DFT results

compound & space group & experiment & functional & result \\
\hline
C11H18N4O2S2 & P-1, #2 & - & hybrid DFT (HSE06) & calculated Eg^dir 3.54 eV; calculated Eg (with SOC) 3.51 eV \\
CuBiO2 & P2_1/m, #11 & - & hybrid DFT (HSE06) & calculated Eg^dir 2.22 eV; calculated Eg (with SOC) 1.75 eV; calculated direct gap Eg,dir with spin-orbit coupling included 2.14 eV \\
Li2OHAt & Pnma, #62 & - & hybrid DFT (HSE06) & calculated Eg^dir 4.33 eV; calculated Eg (with SOC) 3.49 eV; calculated direct gap Eg,dir with spin-orbit coupling included 3.49 eV \\
NiPd(NH3)4(C2O4)2·4H2O & I222 & - & hybrid DFT (HSE06) & calculated Eg^dir 4.99 eV \\
Ba4InIrO8 & Cmmm & - & hybrid DFT (HSE06) & calculated Eg^dir 1.67 eV \\
K4Ti2PO4F9 & P2_1/c, #14 & - & hybrid DFT (HSE06) & calculated Eg^dir 4.99 eV; calculated Eg (with SOC) 4.99 eV \\
YIn2PuSe4 & P2/m & - & hybrid DFT (HSE06) & calculated Eg^dir 1.54 eV \\
YKFr2Br6 & Fm-3m, #225 & - & hybrid DFT (HSE06) & calculated Eg^dir 5.40 eV; calculated Eg (with SOC) 5.29 eV; calculated direct gap Eg,dir with spin-orbit coupling included 5.29 eV \\
RbNaRuO4 & P21/m & - & hybrid DFT (HSE06) & calculated Eg^dir 2.64 eV \\
Li2Zn(CO3)2 & R-3 & - & DFT (r2SCAN) & calculated Eg^dir 5.21 eV \\
GaGeO3 & P-31m & - & GW (G₀W₀@r²SCAN) & calculated Eg^dir 4.83 eV; quasiparticle renormalization factor Z at the VBM 0.79; CBM quasiparticle weight Z 0.83; calculated Eg (with SOC) 4.76 eV; calculated direct gap Eg,dir with spin-orbit coupling included 4.83 eV \\
AuAlTe2 & I-42m & - & hybrid DFT (HSE06) & calculated Eg^dir 2.02 eV; calculated Eg (with SOC) 1.86 eV; calculated direct gap Eg,dir with spin-orbit coupling included 1.86 eV \\
Sc2Ba9Si6O24 & R-3, #148 & - & hybrid DFT (HSE06) & calculated Eg^dir 6.42 eV; calculated Eg (with SOC) 6.20 eV \\
PtSbP & P2_13, #198 & - & hybrid DFT (HSE06) & calculated Eg^dir 1.16 eV; calculated Eg (with SOC) 0.70 eV; calculated direct gap Eg,dir with spin-orbit coupling included 1.17 eV \\
ordered TiI0.5Cl2.5 & Amm2, #38 & - & r²SCAN+U+rVV10 & calculated Eg^dir 1.52 eV; calculated Eg (with SOC) 1.48 eV \\
Na2LiMnCO7P & P2_1/m, #11 & - & hybrid DFT (HSE06) & calculated Eg^dir 5.26 eV \\
NaCs2AsS4 & C2/m, #12 & - & hybrid DFT (HSE06) & calculated Eg^dir 3.10 eV; calculated Eg (with SOC) 3.10 eV \\
BiAgSrBa & F-43m, #216 & - & r²SCAN+rVV10 & calculated Eg^dir 0.72 eV; calculated Eg (with SOC) 0.14 eV \\
CeB2O4Cl & P-1, #2 & - & hybrid DFT (HSE06) & calculated Eg^dir 4.61 eV \\
Li2ScCl5 & Cmcm & - & DFT (r2SCAN) & calculated Eg^dir 3.89 eV \\
SrP2O6 & P21 & SrP2O6 (amorphous): optical gap = 6.8 eV (VUV transmission edge) & hybrid DFT (HSE06) & calculated Eg^dir 7.70 eV; calculated Eg (with SOC) 7.67 eV \\
C16H15F3N2S & P-1, #2 & - & hybrid DFT (HSE06) & calculated Eg^dir 4.30 eV; calculated Eg (with SOC) 4.24 eV \\
C14H14MnN10 & P2_1/c, #14 & - & hybrid DFT (HSE06) & calculated Eg^dir 1.92 eV \\
ZrMgLi2Te4 & P2/m, #10 & - & r²SCAN+rVV10 & calculated Eg^dir 0.21 eV; calculated Eg (with SOC) 0.00 eV \\
CmZnSbO & P4/nmm & - & hybrid DFT (HSE06) & calculated Eg^dir 0.91 eV \\
IrZnMg2O6 & R3, #146 & - & hybrid DFT (HSE06) & calculated Eg^dir 2.00 eV \\
Li4FeTeO6 & C2 & - & hybrid DFT (HSE06) & calculated Eg^dir 2.83 eV; calculated Eg (with SOC) 2.44 eV \\
C24H20BrNO3 & P1, #1 & - & hybrid DFT (HSE06) & calculated Eg^dir 5.15 eV; calculated Eg (with SOC) 5.10 eV \\
Ce2ThO6 & I4/mmm & - & hybrid DFT (HSE06) & calculated Eg^dir 3.49 eV; calculated Eg (with SOC) 3.29 eV; calculated direct gap Eg,dir with spin-orbit coupling included 3.36 eV \\
Cu7BiO12 & Im-3, #204 & - & hybrid DFT (HSE06) & calculated Eg^dir 1.91 eV; calculated Eg (with SOC) 1.79 eV \\
Ba2PN3 & Cmcm, #63 & - & DFT (r2SCAN) & calculated Eg^dir 1.95 eV \\
KNaAg2I4 & I222 & - & hybrid DFT (HSE06) & calculated Eg^dir 3.45 eV; calculated Eg (with SOC) 2.49 eV; calculated direct gap Eg,dir with spin-orbit coupling included 3.38 eV \\